{"compound": "a Si dangling bond (backed by one Ge, one O and one Si) near the interface of HfO2/SiO2 on Si0.75Ge0.25(001) strained to Si", "system": "0.6 Å into the Si0.75Ge0.25 from interface 1, the upper (001) face of Si0.75Ge0.25 against SiO2, total charge 0, reaction: Si• + H2S → Si-SH + H", "method": "DFT (r2SCAN)", "remark": "one path at one site in one model; the released atom ends up bonded, not free; not checked against measurements", "energy of the initial state relative to the neutral dangling bond alone and H2S in the gas [eV]": 0.71, "energy of the final state relative to the neutral dangling bond alone and H2S in the gas [eV]": 0.71}